DFT results

HSE06 predicts that Mn6Sc2O9 (P-31m, trigonal) has a largest atomic moment of 4.15 μB, a magnetisation of 0.00 T and a lead of parallel spins over the best other order of -65 meV per magnetic atom.
r2SCAN+rVV10 gives BaSrMg4Mn2Rh3Pd4 (Cm, monoclinic) a largest atomic moment of 3.96 μB, a magnetisation of 0.00 T, a size of the spin polarisation at Fermi level of 0.00 % and a lead of parallel spins over the best other order of -31 meV per magnetic atom.